Simulation summary

We ran HSE on TiMoSi in Pnma (remark: doubtful: it includes the strain energy of another functional's geometry) and found that its E_form is -0.70 eV per atom.
We ran MS-PBEl on WIrRhAl in I4/mmm and found that its E_form is -0.67 eV per atom.
We ran rMS-RPBEl on In4Ga2SbP5 in C2/m (remark: doubtful: it includes the strain energy of another functional's geometry) and found that its E_form is 0.08 eV per atom.
We ran AM05 on PdPt3Si8 in C2/m (remark: doubtful: it includes the strain energy of another functional's geometry) and found that its E_form is -0.45 eV per atom.
When SrLa4Pt4 in I4/m is calculated with r²SCAN, the E_form is -1.11 eV per atom.
When CdHg5Te6 in P31m is calculated with r²SCAN, the E_form is -0.25 eV per atom.
We ran WC on Mg2Zn2S3Se in Amm2 and found that its E_form is -1.07 eV per atom.
We ran HSE on LiCu2TaS4 in P-42m and found that its E_form is -0.93 eV per atom.
We ran r2SCAN+D3(BJ) on Ti2Br4ICl in Pm and found that its E_form is -1.61 eV per atom.
When Hg3SeTe2 in Imm2 is calculated with vdW-DF2 (remark: doubtful: it includes the strain energy of another functional's geometry), the E_form is 0.11 eV per atom.
We ran GGA-PBEsol on SnGePb3Si3 in Cm and found that its E_form is 0.33 eV per atom.
We ran SOGGA on SrNiIn4 in Cmcm (remark: doubtful: it includes the strain energy of another functional's geometry) and found that its E_form is -0.34 eV per atom.
We ran DFT-LDA on CaMg2Hg3O6 in C2/m (remark: doubtful: it includes the strain energy of another functional's geometry) and found that its E_form is -1.87 eV per atom.
When ScSbO4 in P21/c is calculated with r²SCAN, the E_form is -2.62 eV per atom.
In the lab, NiTi (phase not stated) shows a formation enthalpy of -15.9 kcal/mol (298 K). We ran DFT-LDA on NiTi in P21/m (remark: doubtful: it includes the strain energy of another functional's geometry) and found that its E_form is -0.41 eV per atom.
We ran PET-OMAD-S (machine-learned potential) on MgCd2ZnS4 in P-42m and found that its E_form is -0.87 eV per atom.
We ran r²SCAN on HfTa2Ge2 in P4/mbm and found that its E_form is -0.47 eV per atom.
When BaCu2AgIn in I4mm is calculated with PET-OMat-S (machine-learned potential), the E_form is -0.11 eV per atom.
When Bi2Ge3O9 in P6_3/m is calculated with r2SCAN+rVV10, the E_form is -1.70 eV per atom.
We ran GGA-PBEsol on beta-Mg2P2O7 in C2/m and found that its E_form is -2.65 eV per atom.
When TaNb3Ni2Si4 in Cm is calculated with MACE-MPA-0 (machine-learned potential), the E_form is -0.69 eV per atom.
When MgRhPdZn in F-43m is calculated with r2SCAN+SOC, the E_form is -0.59 eV per atom.
When RuPd3Si3Ge in Pm is calculated with revTPSS (remark: doubtful: it includes the strain energy of another functional's geometry), the E_form is -0.58 eV per atom.
When CoCuCrS4 in P222 is calculated with DFT-LDA (remark: doubtful), the E_form is -0.51 eV per atom.
When Zn2SSe in Pmn2_1 is calculated with GGA-PBEsol, the E_form is -0.73 eV per atom.
When BaIrNiZn in R3m is calculated with r²SCAN, the E_form is -0.24 eV per atom.
We ran AM05 on Co4Pt5Cu in P4/mmm and found that its E_form is -0.07 eV per atom.
We ran GGA-PBEsol on LiCd2GaS4 in I-42m and found that its E_form is -0.84 eV per atom.
Experiment gives PtO2 (phase not stated) a formation enthalpy of -134 kJ/mol (298 K). We ran LAK on beta-PtO2 in Pnnm (remark: doubtful: it includes the strain energy of another functional's geometry) and found that its E_form is -0.75 eV per atom.
When Nb3Ru3GeSi2 in P-62m is calculated with GGA-PBEsol, the E_form is -0.59 eV per atom.
When Y4Si3Ge3 in Cm is calculated with r²SCAN, the E_form is -0.77 eV per atom.
When Mn2FeGa in F-43m is calculated with MACE-MPA-0 (machine-learned potential), the E_form is -0.06 eV per atom.